Compound	Symmetry	Case	Theory	Surface energy γ [J/m²]
(013)-oriented Cs$_{2}$TeO$_{4}$ surface	Pnma, no. 62	-	r2SCAN	0.22
(20-21)-oriented LuMn$_{6}$AlGe$_{5}$ surface	P6mm, no. 183	-	r2SCAN	1.47
(110)-oriented HfZrTi$_{2}$As$_{2}$ surface	I4mm, no. 107	-	r2SCAN	1.84
(11-23)-oriented KCuSe surface	P6$_{3}$/mmc, no. 194	-	r2SCAN+rVV10	0.52
(100)-oriented Mo$_{3}$Fe$_{3}$C surface	Fd-3m, no. 227	-	r2SCAN	3.13
TaSb3O7	P1	(011) surface	r2SCAN+rVV10	0.45
Nb4SiC3	P63/mmc	(20-21) surface	r2SCAN+rVV10	2.54
(011)-oriented NaC$_{10}$NF$_{14}$ surface	P-1, no. 2	-	r2SCAN	0.04